Calculated properties

| Crystal | Space group | System | Theory | Remark | Theoretical smallest direct gap [eV] | experiment |
|---|---|---|---|---|---|---|
| As2 Se3 | P-3m1 | two-dimensional structure, 3 layers | GW (G0W0 from r²SCAN) | - | 1.053 | bulk As2 Se3 (phase not stated): smallest direct gap = 2.2 eV (single crystal, optical absorption and photoconduction) |
| Ag2 Ge1 Te3 | Cc | - | DFT (PBEsol) | doubtful: the gap is so narrow that the bands may be crossed or inverted | 0.138 | - |
| K3BP2 | C2/c | - | HISS | - | 2.858 | - |
| RbNaCdO2 | - | (001) film, about 7 Å thick (on the ordered crystal's own axes), with Cs for the outermost Rb | HISS | - | 3.242 | - |
| As1 Cu1 Sr1 (11-20) surface | P6_3/mmc | 8.4 Å film | DFT (LDA) | - | 0.465 | - |
| Cd2HgS2Te | I-4m2 | (100) surface, 8.6 Å film | hybrid DFT (HSE06) | - | 1.604 | - |
| AgAlS2 | Pna21 | - | GW (G0W0 from PBE) | - | 3.163 | AgAlS2 (chalcopyrite, I-42d): band gap = 3.13 eV |
| As2 Ca1 Ge2 | R-3m | two-dimensional structure, 1 layer | DFT (LDA) | - | 0.890 | - |
| ZnSnF6 | R-3 | - | sX-LDA | - | 6.858 | - |
| NaCl-type SrS (001) surface | - | 9.0 Å film | hybrid DFT (HSE06) | - | 3.601 | bulk SrS (NaCl structure, Fm-3m): smallest direct gap = 4.83 eV (2 K, at X) |
| Bi1 In1 Se3 (100) surface | Pnma | 4.9 Å film | hybrid DFT (HSE06) | - | 1.566 | - |
| Pb1 Se2 Sr1 (110) surface | P4/mmm | 12.3 Å film | HISS+SOC | - | 1.163 | - |